HISS run on V_Si + 3 H near the Si4O5N2/Si(001) interface, distance from interface 1 into the Si: 1.0 Å (remark: one site in one model; shallow levels aren't counted) finished: stable defect charge at EF − EV = 0, with EV that of Si = 1 e, stable charge state at the Si CBM = -1 e